Within GGA-PBEsol, TaN (10-10) (P63/mmc) (5.1-Å-thick slab) is found to have a surface energy per unit area of 2.40 J/m^2.
NbC (110) (F-43m) (6.8-Å-thick slab) was studied in revPBE (remark: doubtful: it includes the strain energy of another functional's geometry), where its surface energy per unit area equals 1.77 J/m^2. Experiment gives NbC (Fm-3m) a mean surface energy of 2.35 J/m².
Al6As2PSb3 (010) (Cm) (6.2-Å-thick slab) was studied in GGA-PBEsol, where its surface energy per unit area equals 0.70 J/m^2.
ZnTe (110) (8.7-Å-thick slab) was studied in WC (remark: doubtful: it includes the strain energy of another functional's geometry), where its surface energy per unit area equals 0.40 J/m^2. Experimentally, it has a surface energy of 0.56 J/m² ((110) face, fracture energy, fracture experiments).
Within r²SCAN, the (010) surface of HfTiC (Cmmm) (7.6 Å film) is found to have a surface energy per unit area of 2.71 J/m^2.
AgPdAl2 (110) (Fm-3m) (4.4-Å-thick slab) was studied in PET-OMat-S (machine-learned potential), where its surface energy per unit area equals 0.75 J/m^2.
InAl2P3 (11-20) (P3m1) (8.0-Å-thick slab) was studied in GGA-PBE, where its surface energy per unit area equals 0.72 J/m^2.
Within GGA-PBE, Cu3Au-type PdAu3 (111) (9.3-Å-thick slab) (remark: doubtful: it includes the strain energy of another functional's geometry) is found to have a surface energy per unit area of 0.81 J/m^2.
Within rigid-ion Morse (force field), alpha-PbO2-type GeO2 (100) (Pbcn) (6.5-Å-thick slab) is found to have a surface energy per unit area of 2.79 J/m^2.
Within GGA-PBEsol, the (10-11) surface of CaCd2Sb2 (P-3m1) (14.2 Å film) is found to have a surface energy per unit area of 0.59 J/m^2.
The (110) surface of CuInTe2 (I-42d) (8.9 Å film) was studied in GGA-PBEsol (remark: doubtful: it includes the strain energy of another functional's geometry), where its surface energy per unit area equals 0.36 J/m^2.
CdHfO3 (001) (C2/m) (21.2-Å-thick slab) was studied in LDA (remark: doubtful: it includes the strain energy of another functional's geometry), where its surface energy per unit area equals 1.15 J/m^2.
Within optB88-vdW, rock-salt KH (001) (22.4-Å-thick slab) is found to have a surface energy per unit area of 0.25 J/m^2.
Within GGA-PBEsol, CdTe (110) (11.5-Å-thick slab) is found to have a surface energy per unit area of 0.28 J/m^2.
Within SCAN, the (10-10) surface of 4H-ZnS (P63mc) (16.7 Å film) (remark: doubtful: it includes the strain energy of another functional's geometry) is found to have a surface energy per unit area of 0.66 J/m^2.
Within GGA-PBEsol, the (100) surface of ZrTi5N6 (C2/m) (12.8 Å film) is found to have a surface energy per unit area of 1.73 J/m^2.
C14 ZrAl2 (10-10) (P63/mmc) (9.2-Å-thick slab) was studied in MS2 (remark: doubtful: it includes the strain energy of another functional's geometry), where its surface energy per unit area equals 1.84 J/m^2.
Within r²SCAN, CoNi2Si6 (100) (I4/mmm) (7.6-Å-thick slab) (remark: doubtful: it includes the strain energy of another functional's geometry) is found to have a surface energy per unit area of 1.60 J/m^2.
Within GGA-PBEsol, the (101) surface of Bi2O2Te (I4/mmm) (11.5 Å film) (remark: doubtful: it includes the strain energy of another functional's geometry) is found to have a surface energy per unit area of 0.52 J/m^2.
Within PET-OMAD-S (machine-learned potential), wurtzite ZnSe (10-10) (P63mc) (10.3-Å-thick slab) is found to have a surface energy per unit area of 0.35 J/m^2. Experimentally, ZnSe (F-43m) has a surface energy of 0.6 J/m² ((110) face, fracture energy, fracture experiments).
Within LDA, MoSi2-type Hf2Cu (110) (11.0-Å-thick slab) is found to have a surface energy per unit area of 2.21 J/m^2.
MoSiC2 (11-20) (P63mc) (7.7-Å-thick slab) was studied in PET-MAD-S 1.6 (machine-learned potential), where its surface energy per unit area equals 1.99 J/m^2.
Ni3Sn2Sb2 (110) (C2/m) (11.4-Å-thick slab) was studied in GGA-PBEsol, where its surface energy per unit area equals 1.05 J/m^2.
ordered InP0.6As0.4 (100) (I-4m2) (8.4-Å-thick slab) was studied in SevenNet-0 (machine-learned potential), where its surface energy per unit area equals 0.46 J/m^2.